At the PBE+D3(BJ) level, a free-standing 2D crystal of ordered MoS0.25Te1.75 (Pm, monoclinic) (thickness 1 layer) shows an average nearest-neighbor distance of 2.665 Å, a thickness between the outermost atoms of 10.49 Å, a lattice constant a of 3.395 Å and a lattice constant b of 6.209 Å.
At the GGA-PBE level, the (001) surface of stishovite (SiO2) (P42/mnm) (4.0 Å film) shows an average nearest-neighbor distance of 1.667 Å, a z_max − z_min of the slab's atomic positions of 2.990 Å and a shortest interatomic contact of 1.638 Å.
According to GGA-PBEsol, a (100)-oriented surface of anti-K2NiF4-type Ca4As2O (d_slab = 11.2 Å) has an average nearest-neighbor distance of 2.536 Å, a z_max − z_min of the slab's atomic positions of 9.489 Å and a shortest interatomic contact of 2.250 Å.
According to GGA-PBE, a (100)-oriented surface of ordered In0.2Ga0.8As (Imm2, orthorhombic) (d_slab = 8.3 Å) has an average nearest-neighbor distance of 2.491 Å, a z_max − z_min of the slab's atomic positions of 6.830 Å and a shortest interatomic contact of 2.456 Å.
According to GGA-PBE, a (10-10)-oriented surface of wurtzite ZnO (d_slab = 8.5 Å) has an average nearest-neighbor distance of 1.929 Å, a z_max − z_min of the slab's atomic positions of 6.645 Å and a shortest interatomic contact of 1.871 Å.
According to GGA-PBE, the (11-20) surface of CuPt-ordered Ga2AsSb (R3m) (10.6 Å film) has an average nearest-neighbor distance of 2.528 Å, a z_max − z_min of the slab's atomic positions of 9.281 Å and a shortest interatomic contact of 2.455 Å.
At the GGA-PBE level, a film, in (100) orientation, of AgAu5 (~14 Å thick ({111} of the parent cubic lattice), outermost Au replaced by Pt) shows an average nearest-neighbor distance of 2.862 Å, a thickness between the outermost atoms of 11.71 Å and a nearest-neighbor distance between a substituted site and the rest of the film of 2.837 Å.
At the GGA-PBEsol level, a (100)-oriented surface of HfCo2Si2 (I4/mmm, tetragonal) (d_slab = 3.7 Å) shows an average nearest-neighbor distance of 2.303 Å, a z_max − z_min of the slab's atomic positions of 2.499 Å and a shortest interatomic contact of 2.206 Å.
According to GGA-PBEsol, the (11-20) surface of hexagonal La2O3 (P-3m1) (7.8 Å film) has an average nearest-neighbor distance of 2.291 Å, a z_max − z_min of the slab's atomic positions of 5.949 Å and a shortest interatomic contact of 2.213 Å.
At the GGA-PBEsol level, a (010)-oriented surface of NiPtGe2 (P2_1/c, monoclinic) (d_slab = 5.9 Å) shows an average nearest-neighbor distance of 2.372 Å, a z_max − z_min of the slab's atomic positions of 4.824 Å and a shortest interatomic contact of 2.325 Å.
According to GGA-PBEsol, a film, in (10-10) orientation, of ordered Ga0.5Al0.5 (~8 Å thick ({211} of the parent cubic lattice), outermost Al replaced by Zn) has an average nearest-neighbor distance of 2.733 Å, a thickness between the outermost atoms of 7.193 Å and a nearest-neighbor distance between a substituted site and the rest of the film of 2.676 Å.
According to GGA-PBEsol, a (100)-oriented surface of orthorhombic NiGe (d_slab = 13.3 Å) has an average nearest-neighbor distance of 2.337 Å, a z_max − z_min of the slab's atomic positions of 12.54 Å and a shortest interatomic contact of 2.300 Å.
According to GGA-PBEsol, a (11-20)-oriented surface of MgSiAs2 (P3m1, trigonal) (d_slab = 6.0 Å) has an average nearest-neighbor distance of 2.402 Å, a z_max − z_min of the slab's atomic positions of 4.785 Å and a shortest interatomic contact of 2.290 Å.
At the GGA-PBE level, a free-standing 2D crystal of ordered GeSe0.25S0.75 shows an average nearest-neighbor distance of 2.440 Å, a thickness between the outermost atoms of 2.522 Å, a lattice constant a of 7.539 Å, a lattice constant b of 8.691 Å, an average bond length from Se to its 3 closest atoms of 2.599 Å and an average bond length from S to its 3 closest atoms of 2.468 Å.
At the GGA-PBE level, a (100)-oriented surface of Ag2Na3Cl5 (C2/m, monoclinic) (d_slab = 22.9 Å) shows an average nearest-neighbor distance of 2.709 Å, a z_max − z_min of the slab's atomic positions of 21.74 Å and a shortest interatomic contact of 2.497 Å.
According to GGA-PBE, a (100) film of NiPt (about 9 Å thick ({111} on the underlying cubic axes), with Cu for the outermost Pt) has an average nearest-neighbor distance of 2.520 Å, a thickness between the outermost atoms of 6.388 Å and a nearest-neighbor distance between a substituted site and the rest of the film of 2.587 Å.
At the GGA-PBEsol level, the (11-20) surface of ScInN2 (P3m1) (7.1 Å film) shows an average nearest-neighbor distance of 2.053 Å, a z_max − z_min of the slab's atomic positions of 5.447 Å and a shortest interatomic contact of 2.005 Å.
At the GGA-PBE level, a free-standing 2D crystal of ordered Sn0.5Ge0.5STe shows an average nearest-neighbor distance of 2.622 Å, a thickness between the outermost atoms of 3.843 Å, a lattice constant a of 3.679 Å, a lattice constant b of 13.36 Å and an average bond length from Te to its 3 closest atoms of 2.879 Å.
At the rev-vdW-DF2 level, a free-standing 2D crystal of CdI2-type FeCl2 (2-layer stack) shows an average nearest-neighbor distance of 2.450 Å, a thickness between the outermost atoms of 8.695 Å and a mean layer spacing of 5.872 Å.
According to PBE+D3(BJ), a sheet of BiSbTe3 (R3m) (3 layers) has an average nearest-neighbor distance of 3.059 Å, a thickness between the outermost atoms of 27.65 Å and a mean layer spacing of 10.10 Å.
According to PBE+D3(BJ), a sheet of Bi2Pd (I4/mmm) (2 layers) has an average nearest-neighbor distance of 2.965 Å, a thickness between the outermost atoms of 10.14 Å and a mean layer spacing of 6.501 Å.
At the GGA-PBE level, a (001)-oriented surface of C49 TiSi2 (Cmcm, orthorhombic) (d_slab = 5.4 Å) shows an average nearest-neighbor distance of 2.492 Å, a z_max − z_min of the slab's atomic positions of 3.784 Å and a shortest interatomic contact of 2.377 Å.
At the GGA-PBEsol level, a (10-11)-oriented surface of IrRu (P-3m1, trigonal) (d_slab = 9.1 Å) shows an average nearest-neighbor distance of 2.574 Å, a z_max − z_min of the slab's atomic positions of 8.613 Å and a shortest interatomic contact of 2.481 Å.
According to GGA-PBEsol, the (001) surface of rock-salt NbC (Fm-3m) (6.7 Å film) has an average nearest-neighbor distance of 2.153 Å, a z_max − z_min of the slab's atomic positions of 4.578 Å and a shortest interatomic contact of 2.076 Å.